r²SCAN+rVV10 run on GeS2 with an amorphous structure, reaction Ge-S + H2S → Ge-SH + H-S of one molecule with one Ge-S bond, at the top of the barrier, for one 2.14 Å bond picked for a low TS, first shell of attacked Ge: 3 S, of leaving S: 2 Ge, angle at that S: 100° (remark: a learned potential made the glass; the attacked bond doesn't fully break) finished: Bader charge of the attacked Ge = 1.36 e, Bader charge of the leaving S = -0.62 e, Bader charge of the molecule's S = -0.27 e, Bader charge of the transferred H = 0.24 e
r²SCAN+rVV10 run on GeSe2 with an amorphous structure, reaction Ge-Se + NH3 → Ge-NH2 + H-Se of one molecule with one Ge-Se bond, initial state with the molecule next to one representative site: d(Ge–Se) = 2.38 Å, ∠Ge–Se–Ge = 80°, attacked Ge neighbors 4 Se, leaving Se neighbors 2 Ge (remark: a learned potential made the glass) finished: Bader charge of the attacked Ge = 1.02 e, Bader charge of the leaving Se = -0.51 e, Bader charge of the molecule's N = -1.19 e, Bader charge of the transferred H = 0.40 e
r²SCAN+rVV10 run on GeSe with an amorphous structure, reaction Ge-Ge + HF → Ge-F + H-Ge of one molecule with one Ge-Ge bond, at one 2.53 Å bond picked as typical, with the attacked Ge bonded to 2 Se and 2 Ge, and the leaving Ge to 2 Se and 2 Ge at angles of 95°, 108° and 139° to the bond, before the molecule comes (remark: a learned potential made the glass) finished: Bader charge of the attacked Ge = 0.52 e, Bader charge of the leaving Ge = 0.51 e